Crystal; Case; Functional; Remark; Result
gas-phase reaction MoO2(iPr-amd)2 → MoO2(iPr-amd) + iPr-amd; iPr-amd: N,N'-diisopropylacetamidinato; a collision-limit estimate on PBE0-D3(BJ); not checked against measurements; "upper-bound log10 k(p→∞) at 200 °C, with k in s⁻¹ -6.6; upper-bound log10 k(p→∞) at 300 °C, with k in s⁻¹ -1.5; upper-bound log10 k(p→∞) at 400 °C, with k in s⁻¹ 2.1"
the gas-phase reaction InH2(hmds) → InH2 + hmds; hmds: bis(trimethylsilyl)amido; a collision-limit estimate on CCSD(T)//PBE0-D3(BJ); not checked against measurements; "upper-bound log10 k(p→∞) at 200 °C, with k in s⁻¹ -19.8; upper-bound log10 k(p→∞) at 300 °C, with k in s⁻¹ -13.0; upper-bound log10 k(p→∞) at 400 °C, with k in s⁻¹ -8.3"
gas-phase reaction AlCl2(StBu) → AlCl2 + StBu; -; a collision-limit estimate on CCSD(T)//PBE0-D3(BJ); not checked against measurements; "upper-bound log10 k(p→∞) at 200 °C, with k in s⁻¹ -21.6; upper-bound log10 k(p→∞) at 300 °C, with k in s⁻¹ -14.4; upper-bound log10 k(p→∞) at 400 °C, with k in s⁻¹ -9.4"
gas-phase reaction [Y(NH2)3]2 → 2 Y(NH2)3; -; a collision-limit estimate on ωB97M(2)//PBE0-D3(BJ); not checked against measurements; "upper-bound log10 k(p→∞) at 200 °C, with k in s⁻¹ -11.1; upper-bound log10 k(p→∞) at 300 °C, with k in s⁻¹ -5.6; upper-bound log10 k(p→∞) at 400 °C, with k in s⁻¹ -1.8"
the gas-phase reaction GeMe2 → GeMe + Me; -; a collision-limit estimate on ωB97M(2)//PBE0-D3(BJ); "not checked against measurements; a structure keeps a stray imaginary mode"; "upper-bound log10 k(p→∞) at 200 °C, with k in s⁻¹ -12.5; upper-bound log10 k(p→∞) at 300 °C, with k in s⁻¹ -7.3; upper-bound log10 k(p→∞) at 400 °C, with k in s⁻¹ -3.6"
gas-phase reaction Te(SiMe3)2 → Te(SiMe3) + SiMe3; -; a collision-limit estimate on r2SCAN-D4//PBE0-D3(BJ); "not checked against measurements; spin-orbit coupling is treated only roughly"; "upper-bound log10 k(p→∞) at 200 °C, with k in s⁻¹ -10.4; upper-bound log10 k(p→∞) at 300 °C, with k in s⁻¹ -5.2; upper-bound log10 k(p→∞) at 400 °C, with k in s⁻¹ -1.5"
gas-phase reaction CdEt2 → CdEt + Et; -; a collision-limit estimate on ωB97M-V//PBE0-D3(BJ); not checked against measurements; "upper-bound log10 k(p→∞) at 200 °C, with k in s⁻¹ -6.4; upper-bound log10 k(p→∞) at 300 °C, with k in s⁻¹ -1.8; upper-bound log10 k(p→∞) at 400 °C, with k in s⁻¹ 1.3"
the gas-phase reaction AlMe2(dmp) → AlMe2 + dmp; dmp: 3-dimethylaminopropyl; a collision-limit estimate on r2SCAN-D4//PBE0-D3(BJ); not checked against measurements; "upper-bound log10 k(p→∞) at 200 °C, with k in s⁻¹ -22.9; upper-bound log10 k(p→∞) at 300 °C, with k in s⁻¹ -15.2; upper-bound log10 k(p→∞) at 400 °C, with k in s⁻¹ -9.9"
the gas-phase reaction Te(NEt2)2 → Te(NEt2) + NEt2; -; a collision-limit estimate on r2SCAN-D4//PBE0-D3(BJ); not checked against measurements; "upper-bound log10 k(p→∞) at 200 °C, with k in s⁻¹ 4.9; upper-bound log10 k(p→∞) at 300 °C, with k in s⁻¹ 7.6; upper-bound log10 k(p→∞) at 400 °C, with k in s⁻¹ 9.4"
gas-phase reaction Mg(OMe)2 → Mg(OMe) + OMe; -; a collision-limit estimate on ωB97M-V//PBE0-D3(BJ); not checked against measurements; "upper-bound log10 k(p→∞) at 200 °C, with k in s⁻¹ -25.1; upper-bound log10 k(p→∞) at 300 °C, with k in s⁻¹ -17.5; upper-bound log10 k(p→∞) at 400 °C, with k in s⁻¹ -12.2"
gas-phase reaction AlH3(NEtMe2) → AlH2(NEtMe2) + H; -; a collision-limit estimate on r2SCAN-D4//PBE0-D3(BJ); not checked against measurements; "upper-bound log10 k(p→∞) at 200 °C, with k in s⁻¹ -22.0; upper-bound log10 k(p→∞) at 300 °C, with k in s⁻¹ -15.2; upper-bound log10 k(p→∞) at 400 °C, with k in s⁻¹ -10.4"
gas-phase reaction WF4Cl2 → WF4Cl + Cl; -; a collision-limit estimate on ωB97M(2)//PBE0-D3(BJ); not checked against measurements; "upper-bound log10 k(p→∞) at 200 °C, with k in s⁻¹ -13.4; upper-bound log10 k(p→∞) at 300 °C, with k in s⁻¹ -7.9; upper-bound log10 k(p→∞) at 400 °C, with k in s⁻¹ -4.1"
gas-phase reaction Cr(CO)5(N2) → Cr(CO)5 + N2; -; a collision-limit estimate on ωB97M-V//PBE0-D3(BJ); not checked against measurements; "upper-bound log10 k(p→∞) at 200 °C, with k in s⁻¹ 9.0; upper-bound log10 k(p→∞) at 300 °C, with k in s⁻¹ 10.5; upper-bound log10 k(p→∞) at 400 °C, with k in s⁻¹ 11.6"
gas-phase reaction SnF3(OH) → SnF3 + OH; -; a collision-limit estimate on ωB97M(2)//PBE0-D3(BJ); not checked against measurements; "upper-bound log10 k(p→∞) at 200 °C, with k in s⁻¹ -22.7; upper-bound log10 k(p→∞) at 300 °C, with k in s⁻¹ -15.7; upper-bound log10 k(p→∞) at 400 °C, with k in s⁻¹ -10.8"
gas-phase reaction [MgMe2]2 → 2 MgMe2; -; a collision-limit estimate on ωB97M(2)//PBE0-D3(BJ); not checked against measurements; "upper-bound log10 k(p→∞) at 200 °C, with k in s⁻¹ 5.7; upper-bound log10 k(p→∞) at 300 °C, with k in s⁻¹ 7.5; upper-bound log10 k(p→∞) at 400 °C, with k in s⁻¹ 8.9"
the gas-phase reaction SiCl3(NH2) → SiCl3 + NH2; -; a collision-limit estimate on ωB97M-V//PBE0-D3(BJ); not checked against measurements; "upper-bound log10 k(p→∞) at 200 °C, with k in s⁻¹ -33.1; upper-bound log10 k(p→∞) at 300 °C, with k in s⁻¹ -24.2; upper-bound log10 k(p→∞) at 400 °C, with k in s⁻¹ -17.9"
gas-phase reaction Ta(NEt)(NH2)3 → Ta(NEt)(NH2)2 + NH2; -; a collision-limit estimate on ωB97M(2)//PBE0-D3(BJ); not checked against measurements; "upper-bound log10 k(p→∞) at 200 °C, with k in s⁻¹ -29.2; upper-bound log10 k(p→∞) at 300 °C, with k in s⁻¹ -21.0; upper-bound log10 k(p→∞) at 400 °C, with k in s⁻¹ -15.3"
gas-phase reaction TiCpCl3 → TiCl3 + Cp; -; a collision-limit estimate on r2SCAN-D4//PBE0-D3(BJ); not checked against measurements; "upper-bound log10 k(p→∞) at 200 °C, with k in s⁻¹ -13.5; upper-bound log10 k(p→∞) at 300 °C, with k in s⁻¹ -7.6; upper-bound log10 k(p→∞) at 400 °C, with k in s⁻¹ -3.4"
gas-phase reaction [Ba(NEtMe)2]2 → 2 Ba(NEtMe)2; -; a collision-limit estimate on r2SCAN-D4//PBE0-D3(BJ); not checked against measurements; "upper-bound log10 k(p→∞) at 200 °C, with k in s⁻¹ -1.5; upper-bound log10 k(p→∞) at 300 °C, with k in s⁻¹ 2.3; upper-bound log10 k(p→∞) at 400 °C, with k in s⁻¹ 5.0"
the gas-phase reaction [PbCl2]2 → 2 PbCl2; -; a collision-limit estimate on ωB97M(2)//PBE0-D3(BJ); not checked against measurements; "upper-bound log10 k(p→∞) at 200 °C, with k in s⁻¹ 4.2; upper-bound log10 k(p→∞) at 300 °C, with k in s⁻¹ 6.7; upper-bound log10 k(p→∞) at 400 °C, with k in s⁻¹ 8.4"
gas-phase reaction W(CO)5(NMe3) → W(CO)5 + NMe3; -; a collision-limit estimate on PBE0-D3(BJ); not checked against measurements; "upper-bound log10 k(p→∞) at 200 °C, with k in s⁻¹ 3.6; upper-bound log10 k(p→∞) at 300 °C, with k in s⁻¹ 6.4; upper-bound log10 k(p→∞) at 400 °C, with k in s⁻¹ 8.3"
gas-phase reaction Ga(allyl)3 → Ga(allyl)2 + allyl; -; a collision-limit estimate on ωB97M(2)//PBE0-D3(BJ); not checked against measurements; "upper-bound log10 k(p→∞) at 200 °C, with k in s⁻¹ -8.3; upper-bound log10 k(p→∞) at 300 °C, with k in s⁻¹ -3.5; upper-bound log10 k(p→∞) at 400 °C, with k in s⁻¹ -0.1"
gas-phase reaction SiH2Et2 → SiHEt2 + H; -; a collision-limit estimate on ωB97M-V//PBE0-D3(BJ); not checked against measurements; "upper-bound log10 k(p→∞) at 200 °C, with k in s⁻¹ -26.4; upper-bound log10 k(p→∞) at 300 °C, with k in s⁻¹ -18.8; upper-bound log10 k(p→∞) at 400 °C, with k in s⁻¹ -13.5"
gas-phase reaction AlEt3(AsH3) → AlEt3 + AsH3; -; a collision-limit estimate on ωB97M-V//PBE0-D3(BJ); "not checked against measurements; at the collision or kT/h limit"; upper-bound log10 k(p→∞) at 200 °C, with k in s⁻¹ 13.0
gas-phase reaction HfCp(NMe2)3 → HfCp(NMe2)2 + NMe2; -; a collision-limit estimate on r2SCAN-D4//PBE0-D3(BJ); not checked against measurements; "upper-bound log10 k(p→∞) at 200 °C, with k in s⁻¹ -18.3; upper-bound log10 k(p→∞) at 300 °C, with k in s⁻¹ -11.6; upper-bound log10 k(p→∞) at 400 °C, with k in s⁻¹ -6.9"
the gas-phase reaction [Mo(NH2)4]2 → 2 Mo(NH2)4; -; a collision-limit estimate on PBE0-D3(BJ); "not checked against measurements; the functionals disagree widely"; "upper-bound log10 k(p→∞) at 200 °C, with k in s⁻¹ -3.8; upper-bound log10 k(p→∞) at 300 °C, with k in s⁻¹ 0.4; upper-bound log10 k(p→∞) at 400 °C, with k in s⁻¹ 3.3"
gas-phase reaction ZrCl3(NHiPr) → ZrCl3 + NHiPr; -; a collision-limit estimate on ωB97M(2)//PBE0-D3(BJ); not checked against measurements; "upper-bound log10 k(p→∞) at 200 °C, with k in s⁻¹ -25.2; upper-bound log10 k(p→∞) at 300 °C, with k in s⁻¹ -17.3; upper-bound log10 k(p→∞) at 400 °C, with k in s⁻¹ -11.8"
gas-phase reaction ZrCp2I2 → ZrCp2I + I; -; a collision-limit estimate on CCSD(T)//PBE0-D3(BJ); not checked against measurements; "upper-bound log10 k(p→∞) at 200 °C, with k in s⁻¹ -15.0; upper-bound log10 k(p→∞) at 300 °C, with k in s⁻¹ -9.4; upper-bound log10 k(p→∞) at 400 °C, with k in s⁻¹ -5.5"
gas-phase reaction GeMe2F2 → GeMe2F + F; -; a collision-limit estimate on PBE0-D3(BJ); not checked against measurements; "upper-bound log10 k(p→∞) at 200 °C, with k in s⁻¹ -42.1; upper-bound log10 k(p→∞) at 300 °C, with k in s⁻¹ -31.6; upper-bound log10 k(p→∞) at 400 °C, with k in s⁻¹ -24.3"
gas-phase reaction BiH2(tBu) → BiH2 + tBu; -; a collision-limit estimate on ωB97M-V//PBE0-D3(BJ); not checked against measurements; "upper-bound log10 k(p→∞) at 200 °C, with k in s⁻¹ 0.3; upper-bound log10 k(p→∞) at 300 °C, with k in s⁻¹ 3.5; upper-bound log10 k(p→∞) at 400 °C, with k in s⁻¹ 5.8"
the gas-phase reaction SnMe(NH2)3 → SnMe(NH2)2 + NH2; -; a collision-limit estimate on ωB97M(2)//PBE0-D3(BJ); not checked against measurements; "upper-bound log10 k(p→∞) at 200 °C, with k in s⁻¹ -16.5; upper-bound log10 k(p→∞) at 300 °C, with k in s⁻¹ -10.4; upper-bound log10 k(p→∞) at 400 °C, with k in s⁻¹ -6.1"
gas-phase reaction Ag(hfac)(C2Me2) → Ag(hfac) + butyne; C2Me2: 2-butyne, butyne: 2-butyne, hfac: hexafluoroacetylacetonato; a collision-limit estimate on PBE0-D3(BJ); not checked against measurements; "upper-bound log10 k(p→∞) at 200 °C, with k in s⁻¹ 5.2; upper-bound log10 k(p→∞) at 300 °C, with k in s⁻¹ 7.5; upper-bound log10 k(p→∞) at 400 °C, with k in s⁻¹ 9.1"